Calculated properties

| Compound | Case | Functional | Remark | Lower end of the Cu–Cu bond-length range [angstrom] | Largest bond length d(Cu–Cu) [angstrom] | Cu–Al(ads) bond length [angstrom] |
|---|---|---|---|---|---|---|
| bare Cu(100) | surface Cu atom (bonded to 8 Cu, and to Al of the adsorbate; level with the adsorbate-free surface's top heavy atom; one of 3 alike) beside the adsorbed product of the step AlMe3 → AlMe2* + Me*, coverage 0.99 per nm² | r²SCAN+rVV10 | the product may have lower forms | 2.48 | 2.55 | 2.54 |